formula, system, theory, result, experiment
cubic AlP, -, PBEsol, mean lattice thermal conductivity at 300 K 87.80 W/(m K); mean lattice thermal conductivity at 300 K with a single isotope of each element 87.80 W/(m K), "thermal conductivity 90 W/(m K) (zincblende, 298 K)"
B4 MgSe, under an applied pressure of 6 GPa, PET-OMat-S (machine-learned potential), mean lattice thermal conductivity at 300 K 7.728 W/(m K); lattice thermal conductivity across the c axis at 300 K 7.105 W/(m K); lattice thermal conductivity along the c axis at 300 K 8.974 W/(m K); mean lattice thermal conductivity at 300 K with a single isotope of each element 8.034 W/(m K), -